Calculated properties

compound & symmetry & case & theory & remark & result \\
\hline
bare monoclinic HfO2(-111) & - & surface Hf atom (bonded to H and 6 O; 0.9 Å below the adsorbate-free surface's top heavy atom; one of 2 alike) beside intact adsorbed SiH4, coverage 0.76 per nm² & PBEsol ΔSCF on r²SCAN+rVV10 geometries & its lab check passed, but had no case like this; its calibration, in a metal, may not carry over; at best metastable, as a reacted form is lower; less sure for a transition metal in a compound & binding energy Eb of the hafnium 4f7/2 level with respect to the vacuum level of the surface without adsorbates (calibrated to one measured line) 21.13 eV \\
α-cristobalite SiO2(101) with 4.9 single silanols per nm² & - & surface O atom (bonded to H and Si, and to Sr of the adsorbate; 0.1 Å above the adsorbate-free surface's top heavy atom; one of 2 alike) beside intact adsorbed SrCp2, coverage 0.61 per nm² & HSE06 ΔSCF on r²SCAN+rVV10 geometries & its lab check passed, but had no case like this & binding energy Eb of the oxygen 1s level with respect to the vacuum level of the surface without adsorbates (calibrated to one measured line) 538.65 eV; O 1s relative binding energy (substrate line set to zero) 0.70 eV \\
LaF3(0001) & - & reaction La(SCH3)2* + F* → La vacancy + LaF(SCH3)2(g) at a top La atom (originally bonded to 9 F), 1.33 nm² cell & r²SCAN+rVV10 & not checked against measurements & desorption energy (E_des) of the etch product 6.80 eV \\
reaction MoO2(acac)2* → MoO2(CH3C(O)CC(CH3)O)(acac)* + H* on Mo(110) precovered with 9.1 NH per nm² & - & 1.75 nm² cell, acac: acetylacetonate & harmonic transition-state theory on r²SCAN+rVV10//rev-vdW-DF2 & the same calculation in rev-vdW-DF2 missed its lab check on clean surfaces' barriers; the layer rearranges into a higher form than its reference, and a lower one may exist; the layer has a lower arrangement that the search missed; may be too fast, as any rise to the separated fragments isn't counted & lg(k_fwd/s⁻¹) at 200 °C 5.5; lg(k_fwd/s⁻¹) at 300 °C 6.8; lg(k_fwd/s⁻¹) at 400 °C 7.8 \\
a-InGaZnO₄ with OH coverage of 6.9 nm⁻² & - & C atom (in C3H10NOSn; bonded to 3 H and Sn) of the adsorbed product of the step O-SnMe(NMe2)2* + H2O → O-SnMe(NMe2)(OH)* + HNMe2 (earlier: SnMe(NMe2)3 binds at O-H and loses NMe2 as HNMe2), surface coverage 0.86 nm⁻² & HSE06 ΔSCF on r²SCAN+rVV10 geometries & not checked against measurements; one small patch, and a learned potential made the glass; the surface is metastable, as it has a lower form; the product may have lower forms & core-level C 1s binding-energy shift (relative to C bonded to 3 H and Sn in gaseous SnMe(NMe2)3) -0.17 eV \\
Al3 Pt2 & P-3m1 & free-standing [2-1-10] NW (diameter 0.58 nm), 7 atoms per unit cell, composition Al₄Pt₃, T = 300 K, transport along the wire axis & RPBE on rescaled r²SCAN geometries & not checked against measurements; functionals differ widely on its moments & ballistic conductance 4.97 G₀; ballistic Landauer conductance per cross-sectional area G/A 1.42 ×10¹⁵ S/m²; ballistic conductance per area normalized to the bulk value 2.99; conductivity relative to bulk at the same constant relaxation time 1.91 \\
pre-reaction complex of the gas-phase protolysis WBr₅ + HN(CH₃)₂ → W(N(CH₃)₂)Br₄ + HBr & - & multiplicity: doublet & PBE0-D3(BJ)//ωB97X-D3(BJ) & not checked against measurements; strong spin-orbit coupling is left out & relative enthalpy at 298 K (vs. separated reactants) -117.6 kJ/mol \\
adsorbate-free Ag (111) facet & - & Cl atom (bonded to 3 Ag of the surface) of the adsorbed product of the step MoCl5 → MoCl4* + Cl*, surface coverage 0.87 nm⁻² & PBEsol ΔSCF on r²SCAN+rVV10 geometries & its lab check passed, but had no case like this; may be in another magnetic state; the product may have lower forms & Cl 2p3/2 BE (vs. EF, one-point calibration to experiment) 196.93 eV \\